The (011) surface of Ca2Pt2Cd (space group Immm) (ending in half a plane of Cd over Pt) was studied in DFT (r2SCAN), where its work function Φ equals 3.58 eV.
Ca8Al3 (010) (space group P-1, #2) (Ca-terminated, with Ca2Al beneath) was studied in DFT (r2SCAN), where its work function Φ equals 2.71 eV.
Within r2SCAN+rVV10, Y6PdTe2 (001) (space group Pnma, #62) (Te-terminated, with Y and Y beneath) is found to have a work function Φ of 3.27 eV.
The (101) surface of MnP-type FeAs (space group Pnma) (ending in As over Fe2As) was studied in DFT (r2SCAN), where its work function Φ equals 4.92 eV.
The (0001) surface of Sc4SeS2 (space group R-3m) (ending in Sc over S) was studied in DFT (r2SCAN), where its work function Φ equals 4.03 eV.
LaCu13 (111) (space group Fm-3c, #226) (terminated by a half-occupied layer of Cu, with La beneath) was studied in DFT (r2SCAN), where its work function Φ equals 3.60 eV.
The (211) surface of cubic SrVO3 (space group Pm-3m) (ending in half a plane of O over SrVO) was studied in DFT (r2SCAN), where its work function Φ equals 3.89 eV.
Within DFT (r2SCAN), TiCr2 (111) (space group Fd-3m, #227) (terminated by a half-occupied layer of Cr, with Ti beneath) is found to have a work function Φ of 3.05 eV.
Within DFT (r2SCAN), Nb6MnRh (100) (space group Pm-3, #200) (Nb2Mn-terminated, with Nb beneath) is found to have a work function Φ of 4.28 eV.
ordered Ta0.375Nb0.625 (110) (space group P4/mmm, #123) (Ta3Nb5-terminated, with Ta3Nb5 beneath) was studied in DFT (r2SCAN), where its work function Φ equals 4.65 eV.
Within DFT (r2SCAN), La2IrPdAs2O2 (001) (space group P-4m2, #115) (As-terminated, with IrPd beneath) is found to have a work function Φ of 4.43 eV.
Within DFT (r2SCAN), the (110) surface of Pt3Si (space group C2/m) (ending in Pt2Si over Pt) is found to have a work function Φ of 5.42 eV.
Within DFT (r2SCAN), TmBe13 (100) (space group Fm-3c, #226) (Tm-terminated, with 2 Be beneath) is found to have a work function Φ of 2.74 eV.
ZrIn3 (101) (space group I4/mmm, #139) (In-terminated, with In and Zr beneath) was studied in DFT (r2SCAN), where its work function Φ equals 4.17 eV.
Sc3RuC4 (20-1) (space group C2/m, #12) (terminated by 2 C, with Sc and Ru beneath) was studied in DFT (r2SCAN), where its work function Φ equals 4.24 eV.
Ca4In2N (001) (space group I4_1/amd, #141) (In-terminated, with Ca beneath) was studied in DFT (r2SCAN), where its work function Φ equals 3.48 eV.
Within DFT (r2SCAN), YbNi4Cd (100) (space group F-43m, #216) (Cd-terminated, with 2 Ni beneath) is found to have a work function Φ of 4.27 eV.
Within DFT (r2SCAN), Sr3Ir4In4 (110) (space group I-43m, #217) (In-terminated, with 2 Sr beneath) is found to have a work function Φ of 3.35 eV.
Within DFT (r2SCAN), the (111) surface of SrMg (space group Pm-3m) (ending in Sr over Mg) is found to have a work function Φ of 2.46 eV.
Within DFT (r2SCAN), Ti4ON3 (210) (space group Pm-3m, #221) (Ti2N2-terminated, with Ti2ON beneath) is found to have a work function Φ of 2.92 eV.
Within DFT (r2SCAN), ScO (010) (space group Pmmn, #59) (ScO-terminated, with O beneath) is found to have a work function Φ of 2.71 eV.
Within DFT (r2SCAN), the (101) surface of YFe2Si2 (space group I4/mmm) (ending in Y over Fe) is found to have a work function Φ of 2.51 eV.
Within DFT (r2SCAN), TbCu4In (111) (space group F-43m, #216) (Tb-terminated, with Cu beneath) is found to have a work function Φ of 2.96 eV.
Within DFT (r2SCAN), Pd4B (010) (space group C2/c, #15) (terminated by 2 Pd, with B beneath) is found to have a work function Φ of 4.44 eV.